r2SCAN+rVV10 gives the (10$\bar{1}$0) surface plane of GaSnSb (P6$_{3}$/mmc, hexagonal) a work function of 4.6 eV.

r2SCAN+rVV10 gives the (010) surface of CdSnSb2 (P21/c) a work function of 4.5 eV.

r2SCAN predicts that the (01$\bar{1}$2) surface plane of Co$_{5}$Ni (P$\bar{3}$m1, trigonal) has a work function of 4.8 eV.

r2SCAN gives the (120) surface of SrV4N4 (I4/m) a work function of 2.5 eV.

r2SCAN gives the (10$\bar{1}$0) surface plane of Sc$_{2}$BiTe (P6$_{3}$/mmc, hexagonal) a work function of 4.0 eV.

r2SCAN predicts that the (10$\bar{1}$7) surface plane of Zr$_{2}$Nb$_{4}$Fe$_{7}$ (R$\bar{3}$m, rhombohedral) has a work function of 3.7 eV.

r2SCAN gives the (100) surface of Mo3Fe2C (P4132) a work function of 4.2 eV.

r2SCAN gives the (0001) surface plane of Co$_{2}$Ga$_{3}$ (P$\bar{3}$m1, trigonal) a work function of 4.7 eV.

r2SCAN gives the (130) surface plane of Hf$_{3}$Se (Cmcm, orthorhombic) a work function of 3.9 eV.

r2SCAN gives the (110) surface plane of MnPd$_{2}$Zn (Pmma, orthorhombic) a work function of 4.3 eV.

r2SCAN gives the (331) surface plane of Mn$_{2}$WSi (Fm$\bar{3}$m, cubic) (NM calculation) a work function of 4.6 eV.

r2SCAN predicts that the (101) surface plane of WCoB (Pnma, orthorhombic) (NM calculation) has a work function of 4.9 eV.

PBEsol gives the (114) surface plane of TaV$_{2}$Mo$_{2}$C$_{3}$ (I4/mmm, tetragonal) a work function of 3.9 eV.

r2SCAN predicts that the (110) surface of Ti3W5Ru2 (P4/mmm) has a work function of 4.7 eV.

r2SCAN gives the (001) surface plane of CoNiGe (Pnma, orthorhombic) a work function of 4.6 eV.

r2SCAN gives the (010) surface plane of Fe$_{3}$Rh$_{4}$ (C2/m, monoclinic) a work function of 4.6 eV.

r2SCAN gives the (100) surface plane of ReIr (Pmma, orthorhombic) a work function of 5.5 eV.

r2SCAN predicts that the (100) surface plane of NaCl-type ScAs has a work function of 4.3 eV.

r2SCAN predicts that the (001) surface plane of PbZr$_{2}$O$_{2}$ (I4/mmm, tetragonal) has a work function of 5.1 eV.

r2SCAN predicts that the (211) surface plane of Ti$_{5}$NbNi$_{4}$ (P4/m, tetragonal) (NM calculation) has a work function of 4.1 eV.

r2SCAN predicts that the (101) surface of Hf2Ti3C4 (C2/m) has a work function of 3.8 eV.

r2SCAN gives the (110) surface plane of Co$_{2}$MnSi (Cmcm, orthorhombic) a work function of 4.4 eV.

r2SCAN gives the (10$\bar{1}$2) surface plane of ZrMnAs$_{2}$ (P$\bar{3}$m1, trigonal) a work function of 4.1 eV.

r2SCAN gives the (111) surface plane of MnOs$_{2}$O$_{6}$ (C2/m, monoclinic) a work function of 5.5 eV.